First-principles data

Cu2NiO5Si (C2/m, monoclinic), neutral Ni interstitial, supercell size: 36 atoms | HSEsol | largest local magnetic moment (spin contribution): 1.740 μ_B
ClSe2 (C2/m, monoclinic), P-for-Se substitution (3-fold site), substituted fraction x = 1/24 | HSE06+D3(BJ) (remark: doubtful: it includes the strain energy of another functional's geometry) | ΔE_sub: 0.3 eV
GeO8Si2Zn2 (C2/m, monoclinic), Sb-for-Si substitution, x_Sb = 25% | HSE06 hybrid DFT | computed widest gap in the density of states around EF: 2.697 eV | computed E_gap (HOMO-LUMO): 0.000 eV
Co2Ge3O8 (C2/m), (110) surface, 14.7 Å film | HSE12s | computed energy gap: 4.0 eV
Al3B2GaP6 (C2, monoclinic), Se-for-P substitution (next to 2 Al and 2 B), substituted fraction x = 1/18 | EV93 | computed widest gap in the density of states around EF: 0.903 eV | computed E_gap (HOMO-LUMO): 0.000 eV
AuMnZn2 (I-4m2, tetragonal), (100) surface plane, 4.0 Å thick film | r2SCAN meta-GGA (remark: doubtful) | degree of spin polarisation around EF: -22.79 %
Zr2Ti3RuN6 (C2/m), (010) surface, 4.6 Å film | HSE06 hybrid DFT | electron work function: 3.0 eV
CdO2Zn (Cm, monoclinic), neutral O-site vacancy (site 7 of 8), 32-site supercell, all Δμ = 0 relative to the elemental phases | MACE-MPA-0 (machine-learned potential) | defect formation energy: 2.7 eV